{"formula": "ZrNi2Si2", "sg": "I4/mmm", "case": "(110) top surface, current in that plane and perpendicular to [1-10], single crystal with fully diffuse surfaces", "xc": "r2SCAN + a Boltzmann size-effect model", "remark": "not checked against measurements; its bulk resistivity comes from a calculation that missed its lab check", "resistivity of a 5 nm wide square wire at 295 K [μΩ·cm]": 21.8, "resistivity of a 10 nm wide square wire at 295 K [μΩ·cm]": 15.2, "resistivity of a 20 nm wide square wire at 295 K [μΩ·cm]": 11.8}